{"compound": "bare monoclinic ZrO2(-111)", "system": "surface Zr atom (bonded to 6 O, and to F of the adsorbate; 0.9 Å below the adsorbate-free surface's top heavy atom; one of 3 alike) beside reacted SF4 (split into F3S (on O and Zr) and F (on Zr)), coverage 0.75 per nm²", "method": "r2SCAN+rVV10", "remark": "other products may be lower", "shortest Zr-O bond distance [angstrom]": 2.00, "d_max(Zr–O) [angstrom]": 2.55, "Zr(surface)-F(adsorbate) bond distance [angstrom]": 2.29}